First-principles data

According to DFT (PBEsol), nitrogen-site oxygen (site 2 of 2) in beta-Ge₃N₄ (P6₃/m, No. 176) (site fraction 1/16) has a substitution energy of -0.43 eV.

According to DFT (PBE), a neutral lead vacancy (site 3 of 3) in Pb₃Ti₂SnO₉ (Pm, No. 6) (cell size N_atoms = 30) has a mean outward shift of the defect site's first shell of neighbours of 0.218 Å and a largest shift of a host atom of 0.551 Å.